gas-phase reaction Y(OiPr)3 + NH3 → Y(NH2)(OiPr)2 + iPrOH; ωB97M-V//PBE0-D3(BJ) (remark: not checked against measurements; the saddle lies below the separated products; the reactants first form a complex; the barrier from the reactants' complex may be much higher); apparent enthalpy barrier of the single step at 298 K, relative to infinitely separated reactants -30.2 kJ/mol; Gibbs free energy of activation at 298 K and 1 bar (one step, relative to separated reactants) 23 kJ/mol; Gibbs free energy of activation at 500 K and 1 bar (one step, relative to separated reactants) 60 kJ/mol; Gibbs free energy of activation at 700 K and 1 bar (one step, relative to separated reactants) 97 kJ/mol
gas-phase reaction SiH3(CH2SiMe3) → SiH2 + SiMe4; ωB97M-V//PBE0-D3(BJ) (remark: this method missed its lab check); one-step enthalpy of the transition state relative to the reactants at 298 K 291.5 kJ/mol; single-step barrier height in Gibbs free energy at 298 K and 1 bar 292 kJ/mol; single-step barrier height in Gibbs free energy at 500 K and 1 bar 291 kJ/mol; single-step barrier height in Gibbs free energy at 700 K and 1 bar 291 kJ/mol